Computed values

When tetragonal Sr2AlO4 (I4/mmm, tetragonal) is calculated with r2SCAN, the theoretical band gap is 0.00 eV. We ran HSEsol on rhombohedral LaInTe2 (R3m, rhombohedral) and found that its theoretical band gap is 0.55 eV.